{"compound": "triclinic SrMo6PS7", "space_group": "P1", "system": "close dopant pair", "method": "DFT-r2SCAN", "closest separation of the P atom pair [Å]": 2.811}
{"compound": "tetragonal Cs2CuAuCl2Br4", "space_group": "I4/mmm", "method": "DFT-HSE06", "calculated bandgap [eV]": 1.4}